Computed values

wurtzite AlN, Cl dopant on a N site (ClN), neutral charge state, relaxed off-site Cl, defect density 1e20 cm^-3, orientation-averaged by HSE06 (partly with r2SCAN force constants) + T-matrix and Boltzmann transport (remark: the same calculation in r2SCAN missed its lab check; the change in the bonds probably reaches beyond the atoms calculated) -> suppression of the phonon thermal conductivity at 300 K 73 %, added lattice thermal resistivity Δ(1/κ_L) at 300 K 8.1 m K/kW
4H-SiC (P63mc), W on Si's site, 4H polytype, quasi-cubic (k) Si site, charge +2, no free-carrier scattering, 1e20 defects/cm³, averaged over directions by HSE06 (partly with r2SCAN force constants) + T-matrix and Boltzmann transport (remark: the same calculation in r2SCAN missed its lab check on dopants that give free carriers; the defect's scattering is probably a little low; from a small supercell, whose images affect the defect strongly) -> suppression of the phonon thermal conductivity at 300 K 72 %, added lattice thermal resistivity Δ(1/κ_L) at 300 K 5.5 m K/kW
c-BN, Si dopant on a N site (SiN), -1 charge state, 1 × 10²⁰ defects per cm³, excluding phonon scattering by free carriers by HSE06 (partly with r2SCAN force constants) + T-matrix and Boltzmann transport (remark: the same calculation in r2SCAN missed its lab check on dopants that give free carriers; the defect's scattering is probably a little low) -> suppression of the phonon thermal conductivity at 300 K 43 %, added lattice thermal resistivity Δ(1/κ_L) at 300 K 0.82 m K/kW
diamond cubic Si (Fd-3m), Co on a lattice site (CoSi), +1 charge state, 1 × 10²⁰ defects per cm³, excluding phonon scattering by free carriers by HSE06 (partly with r2SCAN force constants) + T-matrix and Boltzmann transport (remark: the same calculation in r2SCAN missed its lab check on dopants that give free carriers; from a small supercell, whose images affect the defect strongly) -> suppression of the phonon thermal conductivity at 300 K 46 %, added lattice thermal resistivity Δ(1/κ_L) at 300 K 4.8 m K/kW
ZnInGaO4 (R3m), Fe in an interstitial position (Fe(i)), modeled as ordered, 1 x 10^20 defects per cm^3 of charge +3 and 5 unpaired spins, ignoring phonon scattering by free carriers, mean over all directions by PBEsol (partly with r2SCAN force constants) + T-matrix and Boltzmann transport (remark: the same calculation in r2SCAN missed its lab check on dopants that give free carriers; the defect's scattering is probably a little low; leaves out scattering by the defect's spin or reorientation; the real, disordered material conducts heat much less well; probably a little high, from the phonon mesh) -> suppression of the phonon thermal conductivity at 300 K 36 %, added lattice thermal resistivity Δ(1/κ_L) at 300 K 24 m K/kW